AbA AbA MoSSe bilayer, upper layer S-Mo-Se and lower layer Se-Mo-S (bottom to top), under a vertical pressure of 8 GPa, sites lettered from the bottom, anions in capitals by HSE06-D3(BJ) on r2SCAN+rVV10 geometries (remark: not checked against measurements; sensitive to the layer spacing, which this method didn't relax) -> energy (enthalpy) relative to AbA BcB stacking 410.78 meV per unit cell